Relaxed structures from a DFT study of IrCl(CO)3 adsorbed on Ir(111) precovered with 6.8 Cl per nm²

They can include metastable forms and reference structures, such as a clean host or a free molecule. Learned potentials proposed many of the starting structures, and made any amorphous part.

A slab (C3Cl8Ir97O3), relaxed in rev-vdW-DF2 with the first 64 atoms held:
111
Lattice="10.9144 0 0 -5.4572 9.4522 0 0 0 32.5" pbc="T T F"
Ir 1.364 0.788 6
Ir 4.093 0.788 6
Ir 6.822 0.788 6
Ir 9.55 0.788 6
Ir 0 3.151 6
Ir 2.729 3.151 6
Ir 5.457 3.151 6
Ir 8.186 3.151 6
Ir -1.364 5.514 6
Ir 1.364 5.514 6
Ir 4.093 5.514 6
Ir 6.822 5.514 6
Ir -2.729 7.877 6
Ir 0 7.877 6
Ir 2.729 7.877 6
Ir 5.457 7.877 6
Ir 0 0 8.228
Ir 2.729 0 8.228
Ir 5.457 0 8.228
Ir 8.186 0 8.228
Ir -1.364 2.363 8.228
Ir 1.364 2.363 8.228
Ir 4.093 2.363 8.228
Ir 6.822 2.363 8.228
Ir -2.729 4.726 8.228
Ir 0 4.726 8.228
Ir 2.729 4.726 8.228
Ir 5.457 4.726 8.228
Ir -4.093 7.089 8.228
Ir -1.364 7.089 8.228
Ir 1.364 7.089 8.228
Ir 4.093 7.089 8.228
Ir 0 1.575 10.456
Ir 2.729 1.575 10.456
Ir 5.457 1.575 10.456
Ir 8.186 1.575 10.456
Ir -1.364 3.938 10.456
Ir 1.364 3.938 10.456
Ir 4.093 3.938 10.456
Ir 6.822 3.938 10.456
Ir -2.729 6.301 10.456
Ir 0 6.301 10.456
Ir 2.729 6.301 10.456
Ir 5.457 6.301 10.456
Ir -4.093 8.665 10.456
Ir -1.364 8.665 10.456
Ir 1.364 8.665 10.456
Ir 4.093 8.665 10.456
Ir 1.364 0.788 12.684
Ir 4.093 0.788 12.684
Ir 6.822 0.788 12.684
Ir 9.55 0.788 12.684
Ir 0 3.151 12.684
Ir 2.729 3.151 12.684
Ir 5.457 3.151 12.684
Ir 8.186 3.151 12.684
Ir -1.364 5.514 12.684
Ir 1.364 5.514 12.684
Ir 4.093 5.514 12.684
Ir 6.822 5.514 12.684
Ir -2.729 7.877 12.684
Ir 0 7.877 12.684
Ir 2.729 7.877 12.684
Ir 5.457 7.877 12.684
Ir 0.009 0.004 14.866
Ir 1.349 2.376 14.886
Ir 4.076 2.354 14.886
Ir 6.829 2.359 14.88
Ir 9.541 2.357 14.909
Ir 0.003 4.74 14.914
Ir 2.737 4.73 14.919
Ir 5.46 4.73 14.873
Ir -4.076 7.093 14.889
Ir 4.103 7.074 14.928
Ir -2.736 9.448 14.948
Ir -0.006 9.44 14.938
Ir 2.741 9.429 14.902
Ir -2.695 4.704 14.965
Ir -1.359 7.082 14.973
Ir 1.364 7.078 14.981
Ir 5.429 1.565 17.031
Ir 4.06 3.936 17.05
Ir 6.828 3.902 17.041
Ir 4.124 8.671 17.049
Ir 8.194 1.544 17.086
Ir -0.013 1.615 17.064
Ir 2.703 1.596 17.111
Ir 1.347 3.932 17.086
Ir -2.736 6.316 17.104
Ir 2.763 6.277 17.145
Ir 5.483 6.286 17.052
Ir -4.116 8.713 17.071
Ir 1.4 8.669 17.108
Ir 0.002 6.305 17.176
Ir -1.378 8.684 17.159
Ir -1.4 3.933 17.312
Cl 5.403 3.1 18.985
Cl 6.866 6.091 19.099
Cl 5.412 8.775 19.109
Cl 7.474 0.389 19.156
C -1.664 3.814 19.258
Ir 0.258 2.953 19.361
Cl 3.18 6.157 19.424
Cl 2.439 1.788 19.469
Cl 0.012 6.369 19.469
Cl -1.404 8.841 19.453
O 8.48 3.963 20.139
C -0.495 1.795 20.683
C 0.898 4.098 20.77
O 9.952 1.196 21.544
O 1.317 4.584 21.721

A slab (C3Cl8Ir97O3), relaxed in rev-vdW-DF2 with the first 64 atoms held:
111
Lattice="10.9144 0 0 -5.4572 9.4522 0 0 0 32.5" pbc="T T F"
Ir 1.364 0.788 6
Ir 4.093 0.788 6
Ir 6.822 0.788 6
Ir 9.55 0.788 6
Ir 0 3.151 6
Ir 2.729 3.151 6
Ir 5.457 3.151 6
Ir 8.186 3.151 6
Ir -1.364 5.514 6
Ir 1.364 5.514 6
Ir 4.093 5.514 6
Ir 6.822 5.514 6
Ir -2.729 7.877 6
Ir 0 7.877 6
Ir 2.729 7.877 6
Ir 5.457 7.877 6
Ir 0 0 8.228
Ir 2.729 0 8.228
Ir 5.457 0 8.228
Ir 8.186 0 8.228
Ir -1.364 2.363 8.228
Ir 1.364 2.363 8.228
Ir 4.093 2.363 8.228
Ir 6.822 2.363 8.228
Ir -2.729 4.726 8.228
Ir 0 4.726 8.228
Ir 2.729 4.726 8.228
Ir 5.457 4.726 8.228
Ir -4.093 7.089 8.228
Ir -1.364 7.089 8.228
Ir 1.364 7.089 8.228
Ir 4.093 7.089 8.228
Ir 0 1.575 10.456
Ir 2.729 1.575 10.456
Ir 5.457 1.575 10.456
Ir 8.186 1.575 10.456
Ir -1.364 3.938 10.456
Ir 1.364 3.938 10.456
Ir 4.093 3.938 10.456
Ir 6.822 3.938 10.456
Ir -2.729 6.301 10.456
Ir 0 6.301 10.456
Ir 2.729 6.301 10.456
Ir 5.457 6.301 10.456
Ir -4.093 8.665 10.456
Ir -1.364 8.665 10.456
Ir 1.364 8.665 10.456
Ir 4.093 8.665 10.456
Ir 1.364 0.788 12.684
Ir 4.093 0.788 12.684
Ir 6.822 0.788 12.684
Ir 9.55 0.788 12.684
Ir 0 3.151 12.684
Ir 2.729 3.151 12.684
Ir 5.457 3.151 12.684
Ir 8.186 3.151 12.684
Ir -1.364 5.514 12.684
Ir 1.364 5.514 12.684
Ir 4.093 5.514 12.684
Ir 6.822 5.514 12.684
Ir -2.729 7.877 12.684
Ir 0 7.877 12.684
Ir 2.729 7.877 12.684
Ir 5.457 7.877 12.684
Ir 1.35 2.372 14.885
Ir 4.081 2.353 14.885
Ir 6.835 2.359 14.879
Ir 9.538 2.36 14.907
Ir -0.001 4.74 14.916
Ir 2.733 4.722 14.912
Ir 5.464 4.73 14.874
Ir -4.069 7.082 14.911
Ir 4.086 7.082 14.893
Ir -5.441 9.449 14.867
Ir -0.004 9.44 14.937
Ir 2.744 9.435 14.901
Ir -2.694 4.71 14.992
Ir -1.36 7.078 14.986
Ir 1.357 7.077 14.974
Ir -2.73 9.441 14.952
Ir 5.441 1.57 17.032
Ir 4.058 3.934 17.043
Ir 5.457 6.278 17.026
Ir 4.123 8.669 17.039
Ir 8.195 1.543 17.079
Ir -0.005 1.599 17.054
Ir 2.71 1.59 17.11
Ir 1.346 3.917 17.085
Ir 6.815 3.94 17.067
Ir 2.753 6.274 17.117
Ir -4.107 8.7 17.073
Ir 1.409 8.666 17.101
Ir -2.76 6.306 17.158
Ir 0.015 6.294 17.18
Ir -1.36 8.688 17.159
Ir -1.398 3.915 17.322
Cl 5.467 3.181 18.98
Cl 7.526 0.388 19.147
Cl 5.449 8.506 19.073
C -1.698 3.609 19.252
Ir 0.266 2.878 19.362
Cl 3.302 6.028 19.373
Cl -3.221 6.332 19.414
Cl -1.212 8.938 19.436
Cl 2.476 1.769 19.465
Cl 0.12 6.361 19.465
O 8.398 3.61 20.101
C -0.407 1.652 20.662
C 0.855 4.041 20.784
O 10.092 1.001 21.51
O 1.252 4.533 21.742

A slab (C3Cl8Ir97O3), relaxed in rev-vdW-DF2 with the first 64 atoms held:
111
Lattice="10.9144 0 0 -5.4572 9.4522 0 0 0 32.5" pbc="T T F"
Ir 1.364 0.788 6
Ir 4.093 0.788 6
Ir 6.822 0.788 6
Ir 9.55 0.788 6
Ir 0 3.151 6
Ir 2.729 3.151 6
Ir 5.457 3.151 6
Ir 8.186 3.151 6
Ir -1.364 5.514 6
Ir 1.364 5.514 6
Ir 4.093 5.514 6
Ir 6.822 5.514 6
Ir -2.729 7.877 6
Ir 0 7.877 6
Ir 2.729 7.877 6
Ir 5.457 7.877 6
Ir 0 0 8.228
Ir 2.729 0 8.228
Ir 5.457 0 8.228
Ir 8.186 0 8.228
Ir -1.364 2.363 8.228
Ir 1.364 2.363 8.228
Ir 4.093 2.363 8.228
Ir 6.822 2.363 8.228
Ir -2.729 4.726 8.228
Ir 0 4.726 8.228
Ir 2.729 4.726 8.228
Ir 5.457 4.726 8.228
Ir -4.093 7.089 8.228
Ir -1.364 7.089 8.228
Ir 1.364 7.089 8.228
Ir 4.093 7.089 8.228
Ir 0 1.575 10.456
Ir 2.729 1.575 10.456
Ir 5.457 1.575 10.456
Ir 8.186 1.575 10.456
Ir -1.364 3.938 10.456
Ir 1.364 3.938 10.456
Ir 4.093 3.938 10.456
Ir 6.822 3.938 10.456
Ir -2.729 6.301 10.456
Ir 0 6.301 10.456
Ir 2.729 6.301 10.456
Ir 5.457 6.301 10.456
Ir -4.093 8.665 10.456
Ir -1.364 8.665 10.456
Ir 1.364 8.665 10.456
Ir 4.093 8.665 10.456
Ir 1.364 0.788 12.684
Ir 4.093 0.788 12.684
Ir 6.822 0.788 12.684
Ir 9.55 0.788 12.684
Ir 0 3.151 12.684
Ir 2.729 3.151 12.684
Ir 5.457 3.151 12.684
Ir 8.186 3.151 12.684
Ir -1.364 5.514 12.684
Ir 1.364 5.514 12.684
Ir 4.093 5.514 12.684
Ir 6.822 5.514 12.684
Ir -2.729 7.877 12.684
Ir 0 7.877 12.684
Ir 2.729 7.877 12.684
Ir 5.457 7.877 12.684
Ir 2.725 0.007 14.902
Ir 5.464 0.004 14.864
Ir 8.215 0.007 14.95
Ir 1.352 2.365 14.893
Ir 4.091 2.38 14.93
Ir 6.842 2.381 14.941
Ir 9.549 2.358 14.913
Ir 0.005 4.731 14.906
Ir 2.72 4.724 14.869
Ir 5.462 4.716 14.889
Ir -1.356 7.082 14.911
Ir 1.385 7.09 14.931
Ir 4.11 7.087 14.938
Ir 6.823 7.083 14.887
Ir 5.465 9.436 14.928
Ir -2.685 4.721 14.977
Ir -1.321 8.698 17.026
Ir 0.003 1.578 17.088
Ir 2.715 1.583 17.117
Ir 5.452 1.595 17.063
Ir 1.328 3.916 17.079
Ir 4.037 3.931 17.069
Ir 6.801 3.929 17.103
Ir -2.706 6.329 17.073
Ir 0.022 6.321 17.144
Ir 2.723 6.288 17.067
Ir 5.474 6.272 17.066
Ir -4.102 8.677 17.078
Ir 1.381 8.669 17.059
Ir 4.116 8.652 17.148
Ir 8.181 1.587 17.16
Ir -1.369 3.956 17.305
Cl 5.367 0.167 19.005
Cl 6.232 5.042 19.123
Cl 3.187 5.086 19.098
Cl -3.068 7.761 19.072
C -1.434 4.064 19.292
Ir 0.306 2.917 19.38
Cl 4.236 8.337 19.431
Cl 7.934 1.621 19.466
Cl 2.563 1.676 19.477
Cl 0.209 6.587 19.45
O -2.038 4.548 20.179
C -0.34 1.735 20.735
C 0.964 4.027 20.8
O -0.594 1.101 21.656
O 1.346 4.549 21.747

A slab (C3Cl8Ir97O3), relaxed in rev-vdW-DF2 with the first 64 atoms held:
111
Lattice="10.9144 0 0 -5.4572 9.4522 0 0 0 32.5" pbc="T T F"
Ir 1.364 0.788 6
Ir 4.093 0.788 6
Ir 6.822 0.788 6
Ir 9.55 0.788 6
Ir 0 3.151 6
Ir 2.729 3.151 6
Ir 5.457 3.151 6
Ir 8.186 3.151 6
Ir -1.364 5.514 6
Ir 1.364 5.514 6
Ir 4.093 5.514 6
Ir 6.822 5.514 6
Ir -2.729 7.877 6
Ir 0 7.877 6
Ir 2.729 7.877 6
Ir 5.457 7.877 6
Ir 0 0 8.228
Ir 2.729 0 8.228
Ir 5.457 0 8.228
Ir 8.186 0 8.228
Ir -1.364 2.363 8.228
Ir 1.364 2.363 8.228
Ir 4.093 2.363 8.228
Ir 6.822 2.363 8.228
Ir -2.729 4.726 8.228
Ir 0 4.726 8.228
Ir 2.729 4.726 8.228
Ir 5.457 4.726 8.228
Ir -4.093 7.089 8.228
Ir -1.364 7.089 8.228
Ir 1.364 7.089 8.228
Ir 4.093 7.089 8.228
Ir 0 1.575 10.456
Ir 2.729 1.575 10.456
Ir 5.457 1.575 10.456
Ir 8.186 1.575 10.456
Ir -1.364 3.938 10.456
Ir 1.364 3.938 10.456
Ir 4.093 3.938 10.456
Ir 6.822 3.938 10.456
Ir -2.729 6.301 10.456
Ir 0 6.301 10.456
Ir 2.729 6.301 10.456
Ir 5.457 6.301 10.456
Ir -4.093 8.665 10.456
Ir -1.364 8.665 10.456
Ir 1.364 8.665 10.456
Ir 4.093 8.665 10.456
Ir 1.364 0.788 12.684
Ir 4.093 0.788 12.684
Ir 6.822 0.788 12.684
Ir 9.55 0.788 12.684
Ir 0 3.151 12.684
Ir 2.729 3.151 12.684
Ir 5.457 3.151 12.684
Ir 8.186 3.151 12.684
Ir -1.364 5.514 12.684
Ir 1.364 5.514 12.684
Ir 4.093 5.514 12.684
Ir 6.822 5.514 12.684
Ir -2.729 7.877 12.684
Ir 0 7.877 12.684
Ir 2.729 7.877 12.684
Ir 5.457 7.877 12.684
Ir 2.728 0.002 14.907
Ir 5.469 0.005 14.858
Ir 8.213 0.016 14.941
Ir 1.352 2.362 14.89
Ir 4.097 2.378 14.928
Ir 9.55 2.359 14.92
Ir -0.005 4.734 14.908
Ir 2.73 4.723 14.865
Ir 5.473 4.714 14.896
Ir -1.359 7.076 14.929
Ir 1.38 7.085 14.916
Ir 4.095 7.101 14.892
Ir 6.82 7.075 14.904
Ir -5.446 9.444 14.931
Ir 6.847 2.378 14.956
Ir -2.694 4.709 15.011
Ir 2.708 6.303 17.04
Ir 5.463 6.304 17.024
Ir -1.319 8.688 17.039
Ir 1.389 8.659 17.04
Ir 0.021 1.593 17.093
Ir 2.717 1.584 17.105
Ir 5.457 1.571 17.062
Ir 1.357 3.927 17.063
Ir 4.053 3.922 17.055
Ir -2.736 6.324 17.115
Ir 0.027 6.323 17.127
Ir -4.084 8.664 17.091
Ir 4.121 8.663 17.141
Ir 8.194 1.575 17.18
Ir 6.796 3.944 17.165
Ir -1.347 3.964 17.325
Cl 5.192 0.219 19.041
Cl 3.85 5.417 18.97
Cl -3.353 7.499 19.138
C -1.31 4.178 19.305
Ir 0.407 2.991 19.368
Cl 6.416 3.94 19.437
Cl 0.441 6.672 19.4
Cl 4.291 8.468 19.436
Cl 8.046 1.456 19.464
Cl 2.558 1.672 19.467
O -1.851 4.726 20.193
C 1.233 4.125 20.672
C -0.276 1.883 20.781
O 1.781 4.655 21.53
O -0.537 1.288 21.725

A slab (C3Cl8Ir97O3), relaxed in rev-vdW-DF2 with the first 64 atoms held:
111
Lattice="10.9144 0 0 -5.4572 9.4522 0 0 0 32.5" pbc="T T F"
Ir 1.364 0.788 6
Ir 4.093 0.788 6
Ir 6.822 0.788 6
Ir 9.55 0.788 6
Ir 0 3.151 6
Ir 2.729 3.151 6
Ir 5.457 3.151 6
Ir 8.186 3.151 6
Ir -1.364 5.514 6
Ir 1.364 5.514 6
Ir 4.093 5.514 6
Ir 6.822 5.514 6
Ir -2.729 7.877 6
Ir 0 7.877 6
Ir 2.729 7.877 6
Ir 5.457 7.877 6
Ir 0 0 8.228
Ir 2.729 0 8.228
Ir 5.457 0 8.228
Ir 8.186 0 8.228
Ir -1.364 2.363 8.228
Ir 1.364 2.363 8.228
Ir 4.093 2.363 8.228
Ir 6.822 2.363 8.228
Ir -2.729 4.726 8.228
Ir 0 4.726 8.228
Ir 2.729 4.726 8.228
Ir 5.457 4.726 8.228
Ir -4.093 7.089 8.228
Ir -1.364 7.089 8.228
Ir 1.364 7.089 8.228
Ir 4.093 7.089 8.228
Ir 0 1.575 10.456
Ir 2.729 1.575 10.456
Ir 5.457 1.575 10.456
Ir 8.186 1.575 10.456
Ir -1.364 3.938 10.456
Ir 1.364 3.938 10.456
Ir 4.093 3.938 10.456
Ir 6.822 3.938 10.456
Ir -2.729 6.301 10.456
Ir 0 6.301 10.456
Ir 2.729 6.301 10.456
Ir 5.457 6.301 10.456
Ir -4.093 8.665 10.456
Ir -1.364 8.665 10.456
Ir 1.364 8.665 10.456
Ir 4.093 8.665 10.456
Ir 1.364 0.788 12.684
Ir 4.093 0.788 12.684
Ir 6.822 0.788 12.684
Ir 9.55 0.788 12.684
Ir 0 3.151 12.684
Ir 2.729 3.151 12.684
Ir 5.457 3.151 12.684
Ir 8.186 3.151 12.684
Ir -1.364 5.514 12.684
Ir 1.364 5.514 12.684
Ir 4.093 5.514 12.684
Ir 6.822 5.514 12.684
Ir -2.729 7.877 12.684
Ir 0 7.877 12.684
Ir 2.729 7.877 12.684
Ir 5.457 7.877 12.684
Ir 1.373 2.363 14.934
Ir 4.099 2.365 14.868
Ir 6.822 2.362 14.937
Ir 0.011 4.716 14.911
Ir 2.719 4.726 14.911
Ir 5.472 4.729 14.908
Ir 8.183 4.714 14.915
Ir -1.358 7.1 14.925
Ir 4.099 7.083 14.873
Ir -5.454 9.45 14.869
Ir -2.734 9.443 14.885
Ir 0.013 9.443 14.886
Ir 2.733 9.45 14.867
Ir -1.357 2.369 14.975
Ir -4.081 7.079 14.969
Ir 1.365 7.08 14.975
Ir 2.739 1.59 17.044
Ir 5.461 1.594 17.043
Ir 4.104 3.916 17.03
Ir 4.103 8.659 17.009
Ir 0.003 1.549 17.111
Ir 8.204 1.549 17.108
Ir -1.355 3.9 17.096
Ir 1.389 3.924 17.146
Ir -2.745 6.315 17.096
Ir 0.036 6.314 17.103
Ir 2.743 6.307 17.109
Ir 5.462 6.31 17.106
Ir -1.353 8.638 17.084
Ir -4.102 8.651 17.11
Ir 1.396 8.652 17.106
Ir 6.819 3.925 17.158
Cl 4.093 0.796 18.984
Cl -1.353 5.519 19.004
Cl 4.104 6.265 19.133
Cl 0.559 0.293 19.152
Cl 7.643 0.302 19.161
Cl 1.551 3.802 19.456
Cl 6.659 3.82 19.475
O 1.071 6.952 21.148
C 0.226 7.692 21.413
O -3.432 6.927 21.457
C -2.549 7.64 21.574
Ir -1.117 8.915 21.835
C 5.632 0.828 22.304
Cl 2.666 1.015 22.35
O 6.364 1.647 22.612

A slab (Cl7Ir96), relaxed in rev-vdW-DF2 with the first 64 atoms held:
103
Lattice="10.9144 0 0 -5.4572 9.4522 0 0 0 32.5" pbc="T T F"
Ir 1.364 0.788 6
Ir 4.093 0.788 6
Ir 6.822 0.788 6
Ir 9.55 0.788 6
Ir 0 3.151 6
Ir 2.729 3.151 6
Ir 5.457 3.151 6
Ir 8.186 3.151 6
Ir -1.364 5.514 6
Ir 1.364 5.514 6
Ir 4.093 5.514 6
Ir 6.822 5.514 6
Ir -2.729 7.877 6
Ir 0 7.877 6
Ir 2.729 7.877 6
Ir 5.457 7.877 6
Ir 0 0 8.228
Ir 2.729 0 8.228
Ir 5.457 0 8.228
Ir 8.186 0 8.228
Ir -1.364 2.363 8.228
Ir 1.364 2.363 8.228
Ir 4.093 2.363 8.228
Ir 6.822 2.363 8.228
Ir -2.729 4.726 8.228
Ir 0 4.726 8.228
Ir 2.729 4.726 8.228
Ir 5.457 4.726 8.228
Ir -4.093 7.089 8.228
Ir -1.364 7.089 8.228
Ir 1.364 7.089 8.228
Ir 4.093 7.089 8.228
Ir 0 1.575 10.456
Ir 2.729 1.575 10.456
Ir 5.457 1.575 10.456
Ir 8.186 1.575 10.456
Ir -1.364 3.938 10.456
Ir 1.364 3.938 10.456
Ir 4.093 3.938 10.456
Ir 6.822 3.938 10.456
Ir -2.729 6.301 10.456
Ir 0 6.301 10.456
Ir 2.729 6.301 10.456
Ir 5.457 6.301 10.456
Ir -4.093 8.665 10.456
Ir -1.364 8.665 10.456
Ir 1.364 8.665 10.456
Ir 4.093 8.665 10.456
Ir 1.364 0.788 12.684
Ir 4.093 0.788 12.684
Ir 6.822 0.788 12.684
Ir 9.55 0.788 12.684
Ir 0 3.151 12.684
Ir 2.729 3.151 12.684
Ir 5.457 3.151 12.684
Ir 8.186 3.151 12.684
Ir -1.364 5.514 12.684
Ir 1.364 5.514 12.684
Ir 4.093 5.514 12.684
Ir 6.822 5.514 12.684
Ir -2.729 7.877 12.684
Ir 0 7.877 12.684
Ir 2.729 7.877 12.684
Ir 5.457 7.877 12.684
Ir 1.367 2.36 14.883
Ir 4.099 2.354 14.872
Ir 6.836 2.376 14.936
Ir -2.714 4.718 14.894
Ir 0.007 4.732 14.874
Ir 2.745 4.733 14.928
Ir 5.459 4.722 14.885
Ir -4.079 7.107 14.908
Ir -1.357 7.092 14.948
Ir 4.104 7.073 14.926
Ir -2.716 9.44 14.909
Ir 0.006 9.449 14.945
Ir 2.726 9.45 14.874
Ir 5.456 9.45 14.873
Ir -1.355 2.359 14.975
Ir 1.368 7.092 14.972
Ir 2.73 1.589 17.02
Ir 1.391 3.911 17.042
Ir 4.102 8.646 17.03
Ir 0.005 1.568 17.121
Ir 5.432 1.593 17.076
Ir 8.206 1.563 17.121
Ir -1.321 3.92 17.114
Ir 4.084 3.919 17.094
Ir 6.857 3.925 17.068
Ir -2.719 6.325 17.056
Ir 0.018 6.275 17.106
Ir 5.449 6.312 17.067
Ir -4.108 8.667 17.089
Ir 1.393 8.671 17.105
Ir 2.75 6.286 17.164
Ir -1.355 8.662 17.161
Cl 6.836 5.541 18.999
Cl 7.669 0.319 19.142
Cl 0.767 0.428 19.141
Cl 4.633 2.672 19.134
Cl -0.492 5.004 19.141
Cl 2.877 6.238 19.476
Cl -1.356 8.593 19.47
